Calculated properties

We ran PBEsol on IrHgS4 (space group P2/m) and found that its Θ_D (elastic) is 251.5 K.
We ran PBEsol on SrYFe2O5 (space group P4/mmm) and found that its DOS near E_F (about ±0.2 eV) is 0.417 states/eV per atom, its spin polarization near the Fermi level is -36.40 %, its polycrystalline shear modulus in the Voigt-Reuss-Hill approximation is 76.67 GPa, its E_Hill is 193.1 GPa, its elastic stiffness constant C11 is 289.1 GPa and its elastic stiffness constant C12 is 134.6 GPa.
We ran WC on RbAlSe2O8 (space group P-3m1) (at 8 GPa) and found that its computed band gap is 3.05 eV.
When copper manganese oxide (CuMnO2) (space group P-1) (under uniaxial strain of -1% in the [100] direction) is calculated with r2SCAN (remark: doubtful), the harmonic average of the effective mass of holes over crystal directions is 2.104 m₀.
We ran PBEsol on the Zr-Mn-In compound Zr2MnIn (space group P4/mmm) and found that its elastic stiffness constant C11 is 224.2 GPa, its elastic stiffness constant C12 is 63.42 GPa, its elastic stiffness constant C13 is 103.6 GPa, its elastic stiffness constant C33 is 123.2 GPa, its VRH Poisson's ratio is 0.359 and its isotropic aggregate V_P is 4.653 km s⁻¹.
When yttrium gallium selenide (YGaSe3) (space group Pnma) is calculated with TPSS, the computed minimum direct band gap is 0.821 eV.
We ran PET-OMat-S (machine-learned potential) on Ti4CoAl3 (space group Cm) and found that its polycrystalline shear modulus in the Voigt-Reuss-Hill approximation is 44.20 GPa, its E_Hill is 117.6 GPa, its VRH Poisson's ratio is 0.330, its isotropic aggregate V_P is 6.280 km s⁻¹, its speed of sound (shear waves, polycrystal) is 3.161 km s⁻¹ and its Θ_D (elastic) is 422.8 K.
We ran PET-OMat-S (machine-learned potential) on niobium cobalt silicide (Nb2CoSi3) (space group Cmmm) and found that its polycrystalline shear modulus in the Voigt-Reuss-Hill approximation is 57.97 GPa, its E_Hill is 154.8 GPa, its VRH Poisson's ratio is 0.335, its isotropic aggregate V_P is 6.081 km s⁻¹, its speed of sound (shear waves, polycrystal) is 3.027 km s⁻¹ and its Θ_D (elastic) is 415.7 K.
We ran PBEsol on the Th-Bi compound ThBi (space group R-3m) (under uniaxial strain of -2% in the [0001] direction) and found that its cell length a is 3.665 Å, its c-axis lattice parameter is 15.44 Å, its crystal density is 12.23 g cm⁻³, its mean NN distance is 3.331 Å, its minimum distance from Bi to its nearest neighbors is 3.331 Å and its longest Bi–X distance (X = first-shell neighbor) is 3.665 Å.
When Al2Te5 (space group Cmc21) is calculated with r²SCAN+rVV10, the crystal density is 4.970 g cm⁻³, the mean NN distance is 2.668 Å, the cell length a is 4.168 Å, the lattice constant b is 16.04 Å, the c-axis lattice parameter is 13.84 Å and the mean distance between the aluminum site and the 4 closest atoms is 2.656 Å.
We ran MS1 on Hg2Mg5S4Se3 (space group R3m) (remark: doubtful: it includes the strain energy of another functional's geometry) and found that its formation energy from the elements is -1.09 eV atom⁻¹.
We ran r2SCAN on tantalum niobium molybdenum phosphide (Ta2Nb2MoP5) (space group P-6m2) (P-6m2-type order, 20% pairs of dissimilar atoms) and found that its cell volume per atom is 15.6 Å³/atom.
When AgScSiSe4 (space group I-4) is calculated with r2SCAN, the bulk modulus K is 32 GPa.
In the lab, YOF (rhombohedral, R-3m) shows a density of 5.23 g/cm³ (powder, X-ray density, X-ray diffraction). We ran HSE06 on YOF (yttrium oxyfluoride) (space group P6_3/mmc) and found that its crystal density is 5.012 g cm⁻³, its mean NN distance is 2.262 Å, its cell length a is 3.873 Å, its c-axis lattice parameter is 12.64 Å and its mean distance between the oxygen site and the 4 closest atoms is 2.374 Å.
We ran rev-vdW-DF2 on Ga3AlTeSe3 (space group P3m1) ((0001) in-plane biaxial strain of +1.5%) and found that its cell volume per atom is 27.0 Å³/atom.
When sodium lanthanum thallium selenide (NaLa2TlSe4) (space group P2/m) is calculated with HSE06, the mean distance between the selenium site and the 6 closest atoms is 3.143 Å.